α-cristobalite SiO2(101) with 4.9 single silanols per nm², etch step (*O)3Si(CF3) + HF(g) → (*O)3SiF + CHF3(g) (HF replacing CF3), 1.63 nm² cell / HSE06-D3(BJ)//r2SCAN+rVV10 with a CCSD(T) cluster correction (remark: r2SCAN+rVV10 missed its lab check on barriers) / energy barrier from the adsorbed reactants to the transition state 2.71 eV / transition-state energy minus the sum of the isolated reactant energies 2.05 eV / reverse barrier from the adsorbed products 4.20 eV